With r²SCAN, we obtain for monoclinic Cu<sub>2</sub>HgSiTeS<sub>3</sub> (Cm) a bulk modulus B of 69 GPa.

With r2SCAN+U, we obtain for triclinic Y<sub>2</sub>Co(SO<sub>4</sub>)<sub>2</sub>(TeO<sub>3</sub>)<sub>2</sub> (P-1) a mean Bader charge on yttrium atoms of 2.35 e, a mean Bader charge on cobalt atoms of 1.45 e, a mean Bader charge on tellurium atoms of 2.41 e, a mean Bader charge on sulfur atoms of 4.10 e and a mean Bader charge on oxygen atoms of -1.37 e.

Calculations on hexagonal Cu<sub>6</sub>GaSi (P-6m2) with r²SCAN yield a reflectivity at 450 nm of 50 %, a reflectivity at 550 nm of 42 %, a reflectivity at 633 nm of 69 % and a reflectivity at 650 nm of 76 %.

Calculations on orthorhombic Pd<sub>14</sub>CuGe (Amm2) with r²SCAN yield a N_4d(E<sub>F</sub>) of Pd in states/(eV·Pd atom) of 1.20, a N_3d(E<sub>F</sub>) of Cu in states/(eV·Cu atom) of 0.22, a N_4s(E<sub>F</sub>) of Ge in states/(eV·Ge atom) of 0.11 and a N_4p(E<sub>F</sub>) of Ge in states/(eV·Ge atom) of 0.24.